Crystal	Method	Remark	Result
fragmentation Ta(NH$_{3}$)F$_{5}$(a) → TaF$_{5}$(a) + NH$_{3}$(a) on (10-11)-oriented ε-TaN with nitrogen termination	rev-vdW-DF2	the barrier may be far too high, as the path may not begin at the reactant's lowest pose	transition-state Ta–N bond length for the bond being broken 2.79 Å; transition-state imaginary-mode wavenumber with immobile slab atoms, sign dropped 175 cm⁻¹; net atomic Bader charges summed over the adsorbate in the transition state -0.40 e; zero-point energy contribution to the forward activation barrier -0.07 eV
reaction Ta((CH3)3CN)(CH3NCH2)(N(CH3)2)2* → Ta((CH3)3CN)(N(CH3)2)2* + CH3NCH2* on Al-terminated Al3Ta(110)	rev-vdW-DF2	the saddle has no imaginary mode on a rigid slab	transition-state Ta–N bond length for the bond being broken 3.87 Å; zero-point energy contribution to the forward activation barrier -0.06 eV